With r2SCAN+rVV10, we obtain for a shorted capacitor of wurtzite Al0.67Sc0.33N (0001) between V(001) electrodes (8 cation planes thick, ordered alloy with zigzag chains of the rarer cation, bcc V strained to fit the film, single domain, planes counted from the interface that the polarization points away from) (remark: not checked against measurements; the electrode is strained by up to 5.4%; an interface reacted) a local density of states at the Fermi energy in cation plane 1 of 0.055 per eV per cation, a local density of states at the Fermi energy in cation plane 2 of 0.0053 per eV per cation, a local density of states at the Fermi energy in cation plane 3 of 0.00072 per eV per cation, a local density of states at the Fermi energy in cation plane 4 of 0.00027 per eV per cation, a local density of states at the Fermi energy in cation plane 5 of 0.0010 per eV per cation and a local density of states at the Fermi energy in cation plane 6 of 0.0057 per eV per cation.
With r2SCAN+rVV10, we obtain for a short-circuited TiN(111)/AlN(0001)/TiN(111) capacitor with a wurtzite film and Ti-terminated electrodes (8 cation layers thick, TiN (NaCl structure) strained to the film's in-plane lattice, single-domain state, abrupt interfaces, layer 1 on the negative bound-charge side) (remark: not checked against measurements) a local density of states at the Fermi energy in cation plane 1 of 0.026 per eV per cation, a local density of states at the Fermi energy in cation plane 2 of 0.0015 per eV per cation, a local density of states at the Fermi energy in cation plane 3 of 0.00022 per eV per cation, a local density of states at the Fermi energy in cation plane 4 of 2.3e-05 per eV per cation, a local density of states at the Fermi energy in cation plane 5 of 2.6e-05 per eV per cation and a local density of states at the Fermi energy in cation plane 6 of 0.00015 per eV per cation.
Calculations on a shorted capacitor of monoclinic (P21/c) ZrO2 (001) between W(110) electrodes (8 cation planes thick, clamped to the polar phase's lattice, twofold axis a along the polar phase's long axis, bcc W strained to fit the film, abrupt single-domain model, planes counted from an interface, mean of both sides) with r2SCAN+rVV10 (remark: not checked against measurements) yield a local density of states at the Fermi energy in cation plane 1 of 0.14 per eV per cation, a local density of states at the Fermi energy in cation plane 2 of 0.0059 per eV per cation, a local density of states at the Fermi energy in cation plane 3 of 0.000405 per eV per cation and a local density of states at the Fermi energy in cation plane 4 of 3.4e-05 per eV per cation.
Calculations on the SrIrO3(001)/wz-AlN(0001)/SrIrO3(001) heterostructure in short circuit with SrO electrode termination at both interfaces (8 cation planes thick, cubic perovskite SrIrO3 strained to fit the film, abrupt single-domain model, planes counted from the interface that the polarization points away from) with r2SCAN+rVV10 (remark: not checked against measurements; an electrode reconstructed) yield a local density of states at the Fermi energy in cation plane 1 of 0.027 per eV per cation, a local density of states at the Fermi energy in cation plane 2 of 0.015 per eV per cation, a local density of states at the Fermi energy in cation plane 3 of 0.0028 per eV per cation, a local density of states at the Fermi energy in cation plane 4 of 0.00038 per eV per cation, a local density of states at the Fermi energy in cation plane 5 of 5.5e-05 per eV per cation and a local density of states at the Fermi energy in cation plane 6 of 1.1e-05 per eV per cation.
With r2SCAN+rVV10, we obtain for a shorted capacitor of polar (Pca21) Hf0.5Zr0.5O2 (001) between Mo(110) electrodes (8 cation planes thick, ordered alloy, bcc Mo strained to fit the film, abrupt single-domain model, polarization counted from cubic fluorite, with 1 O removed for each outermost cation at its top interface, polarized toward the top interface, planes counted from the interface that the polarization points away from) (remark: not checked against measurements) a local density of states at the Fermi energy in cation plane 1 of 0.11 per eV per cation, a local density of states at the Fermi energy in cation plane 2 of 0.0079 per eV per cation, a local density of states at the Fermi energy in cation plane 3 of 0.00048 per eV per cation, a local density of states at the Fermi energy in cation plane 4 of 8.7e-05 per eV per cation, a local density of states at the Fermi energy in cation plane 5 of 0.00055 per eV per cation and a local density of states at the Fermi energy in cation plane 6 of 0.0079 per eV per cation.
With r2SCAN+rVV10, we obtain for a shorted capacitor of wurtzite Al0.67Sc0.33N (0001) on Pt(111) and under Al(111) (8 cation planes thick, ordered alloy with zigzag chains of the rarer cation, fcc Pt and fcc Al strained to fit the film, abrupt single-domain model, polarized away from the top interface, planes counted from the interface that the polarization points away from) (remark: not checked against measurements; an electrode reconstructed) a local density of states at the Fermi energy in cation plane 1 of 0.023 per eV per cation, a local density of states at the Fermi energy in cation plane 2 of 0.0026 per eV per cation, a local density of states at the Fermi energy in cation plane 3 of 0.00040 per eV per cation, a local density of states at the Fermi energy in cation plane 4 of 7.4e-05 per eV per cation, a local density of states at the Fermi energy in cation plane 5 of 0.00025 per eV per cation and a local density of states at the Fermi energy in cation plane 6 of 0.00067 per eV per cation.
With r2SCAN+rVV10, we obtain for a shorted capacitor of polar (Pca21) ZrO2 (001) between Ta-ended TaC(111) electrodes (8 cation planes thick, rock-salt TaC strained to fit the film, abrupt single-domain model, polarization counted from cubic fluorite, planes counted from the interface that the polarization points away from) (remark: not checked against measurements) a local density of states at the Fermi energy in cation plane 1 of 0.19 per eV per cation, a local density of states at the Fermi energy in cation plane 2 of 0.012 per eV per cation, a local density of states at the Fermi energy in cation plane 3 of 0.00087 per eV per cation, a local density of states at the Fermi energy in cation plane 4 of 8.4e-05 per eV per cation, a local density of states at the Fermi energy in cation plane 5 of 4.6e-05 per eV per cation and a local density of states at the Fermi energy in cation plane 6 of 0.00061 per eV per cation.
With r2SCAN+rVV10, we obtain for a shorted capacitor of polar (Pca21) Hf0.5Zr0.5O2 (111) between Pd(111) electrodes (6 cation planes thick, ordered alloy, fcc Pd strained to fit the film, abrupt single-domain model, polarization counted from cubic fluorite, planes counted from the interface that the polarization points away from) (remark: not checked against measurements) a local density of states at the Fermi energy in cation plane 1 of 0.033 per eV per cation, a local density of states at the Fermi energy in cation plane 2 of 0.0021 per eV per cation, a local density of states at the Fermi energy in cation plane 3 of 0.00011 per eV per cation, a local density of states at the Fermi energy in cation plane 4 of 0.00015 per eV per cation, a local density of states at the Fermi energy in cation plane 5 of 0.0025 per eV per cation and a local density of states at the Fermi energy in cation plane 6 of 0.034 per eV per cation.